| Formula | Space group | Case | Theory | Remark | Result | measured |
|---|---|---|---|---|---|---|
| BaY2Si2O7F2 | P-1 | vanadium replacing yttrium, Wyck. 2i, x/a = 0.17, y/b = 0.2, z/c = 0.62 | r²SCAN with HSE06 band edges | - | transition level ε(2+/+) measured from the VBM 1.24 eV; transition level ε(2+/+) measured down from the CBM 5.69 eV; transition level ε(+/0) measured from the VBM 2.33 eV; transition level ε(+/0) measured down from the CBM 4.59 eV; transition level ε(0/−) measured from the VBM 4.12 eV; transition level ε(0/−) measured down from the CBM 2.81 eV | - |
| C16H17N3O4 | P-1 | vacancy on the hydrogen sublattice, Wyck. 2i, x/a = 0.19, y/b = 0.44, z/c = 0.7 | r²SCAN+rVV10 with HSE06 band edges | - | transition level ε(+/0) measured from the VBM 0.69 eV; transition level ε(+/0) measured down from the CBM 1.91 eV | - |
| SrCaSn | Pnma | hydrogen interstitial | hybrid DFT (HSE06) | further charges may be stable | transition level ε(+/−) measured from the VBM 0.09 eV; transition level ε(+/−) measured down from the CBM 0.58 eV | - |
| gamma-GaSe | R3m | Se vacancy, site 3a at 0 0 0.48 | r²SCAN+rVV10 with HSE06 band edges | further charges may be stable | transition level ε(0/−) measured from the VBM 1.06 eV; transition level ε(0/−) measured down from the CBM 0.78 eV; transition level ε(−/2−) measured from the VBM 1.35 eV; transition level ε(−/2−) measured down from the CBM 0.49 eV | - |
| c-Si | - | iron interstitial | hybrid DFT (HSE06) | - | transition level ε(+/0) measured from the VBM 0.76 eV; transition level ε(+/0) measured down from the CBM 0.39 eV | Si (Fd-3m): defect level above the valence band = 0.4 eV (single crystal, for Fe, interstitial, donor), defect level below the conduction band = 0.8 eV (for Fe, donor (+/0), interstitial) |
| C17H10AgF5N4O2 | P-1 | S on F's site, site 2i at 0.39 0.67 0.2 | r²SCAN+rVV10 with HSE06 band edges | - | transition level ε(+/0) measured from the VBM 0.32 eV | - |
| fergusonite LuNbO4 | - | nickel replacing niobium | r²SCAN with HSE06 band edges | further charges may be stable | transition level ε(3+/2+) measured from the VBM 0.10 eV | - |
| alpha-Bi2Mo3O12 | - | molybdenum antisite on the bismuth site, 4e site (0.09, 0.13, 0.42) | r²SCAN with HSE06 band edges | - | transition level ε(−/3−) measured from the VBM 3.34 eV; transition level ε(−/3−) measured down from the CBM 0.34 eV | - |
| orthorhombic Sb2Se3 | - | tellurium replacing antimony, on the 4c site with fractional coordinates (0.25, 0.25, 0.44) | hybrid DFT (HSE06) | further charges may be stable; The perfect crystal gains by a distortion that a defect or a carrier set off in another calculation, so it is probably unstable at 0 K, and these numbers are for the undistorted form | transition level ε(+/−) measured from the VBM 0.62 eV; transition level ε(+/−) measured down from the CBM 0.27 eV | - |
| Cu2CdGeTeSe3 | Cm | fluorine replacing selenium, on the 2a site, fractional coordinates 0.89, 0, 0.75 | hybrid DFT (HSE06) | - | transition level ε(+/−) measured from the VBM 0.59 eV; transition level ε(+/−) measured down from the CBM 0.21 eV | - |
| SbSiTe3 | R-3 | bromine replacing tellurium | hybrid DFT (HSE06) | further charges may be stable | transition level ε(+/−) measured from the VBM 0.77 eV; transition level ε(+/−) measured down from the CBM 0.15 eV | - |
| NaSmSe2 | R-3m | interstitial Sm | r²SCAN+rVV10 with HSE06 band edges | further charges may be stable; 4f levels left out | transition level ε(3+/2+) measured from the VBM 1.97 eV; transition level ε(3+/2+) measured down from the CBM 0.57 eV | - |
| Ge4TeSe3 | R3m | fluorine replacing selenium | r²SCAN+rVV10 with HSE06 band edges | further charges may be stable | transition level ε(+/0) measured from the VBM 0.36 eV; transition level ε(+/0) measured down from the CBM 0.00 eV | - |
| AgCuZnSiTe4 | I-4 | fluorine replacing tellurium | hybrid DFT (HSE06) | further charges may be stable | transition level ε(+/−) measured from the VBM 0.92 eV; transition level ε(+/−) measured down from the CBM 0.06 eV | - |
| K2SeBr6 | P4/mnc | oxygen replacing bromine, 4e site (0, 0, 0.24) | hybrid DFT (HSE06) | - | transition level ε(+/−) measured from the VBM 0.79 eV; transition level ε(+/−) measured down from the CBM 1.68 eV | - |
| CdSiSb2 | I-42d | nickel replacing cadmium | hybrid DFT (HSE06) | - | transition level ε(0/−) measured from the VBM 0.16 eV; transition level ε(0/−) measured down from the CBM 0.78 eV | - |
| Mg2SiO4 | P-3m1 | Sm on Mg's site, site 1a at 0 0 0 | r²SCAN with HSE06 band edges | further charges may be stable; 4f levels left out | transition level ε(+/0) measured from the VBM 5.75 eV; transition level ε(+/0) measured down from the CBM 0.92 eV | - |
| K2LiAlP2 | Ibam | thulium replacing lithium | hybrid DFT (HSE06) | 4f levels left out | transition level ε(2+/+) measured from the VBM 1.62 eV; transition level ε(2+/+) measured down from the CBM 1.02 eV; transition level ε(+/0) measured from the VBM 2.32 eV; transition level ε(+/0) measured down from the CBM 0.32 eV | - |
| BaTi4O9 | Pmmn | manganese replacing titanium, 4e site (0.25, 0.63, 0.25) | r²SCAN with HSE06 band edges | further charges may be stable | transition level ε(+/0) measured from the VBM 0.91 eV | - |
| SrGa2As2 | P2/m | oxygen replacing arsenic, Wyckoff 2n, x = 0.26, y = 0.5, z = 0.53 | hybrid DFT (HSE06) | - | transition level ε(+/0) measured from the VBM 0.24 eV; transition level ε(+/0) measured down from the CBM 0.59 eV; transition level ε(0/−) measured from the VBM 0.46 eV; transition level ε(0/−) measured down from the CBM 0.37 eV | - |
| m-HfO2 | - | interstitial oxygen complexed with niobium replacing hafnium | DFT (r2SCAN) | - | transition level ε(−/2−) measured from the VBM 3.61 eV | - |
| AgSbF6 | Ia-3 | nickel replacing antimony | r²SCAN with HSE06 band edges | further charges may be stable | transition level ε(0/−) measured from the VBM 1.13 eV; transition level ε(0/−) measured down from the CBM 2.60 eV; transition level ε(−/2−) measured from the VBM 2.55 eV; transition level ε(−/2−) measured down from the CBM 1.18 eV; transition level ε(2−/3−) measured down from the CBM 0.04 eV | - |
| Sc11Nb3O24 | P1 | titanium replacing niobium, on the 1a site, fractional coordinates 0.1, 0.58, 0.29 | r²SCAN with HSE06 band edges | further charges may be stable | transition level ε(+/−) measured from the VBM 0.99 eV | - |
| chalcopyrite CuBSe2 | - | interstitial copper | hybrid DFT (HSE06) | - | transition level ε(+/−) measured from the VBM 1.87 eV; transition level ε(+/−) measured down from the CBM 0.53 eV; transition level ε(−/2−) measured from the VBM 2.34 eV; transition level ε(−/2−) measured down from the CBM 0.05 eV | - |